According to r2SCAN, Cu6GeIn2Y6 in C2/m, monoclinic has a mean Ge–neighbor distance (2 nearest neighbors) of 2.758 Å and a mean In–neighbor distance (2 nearest neighbors) of 2.761 Å.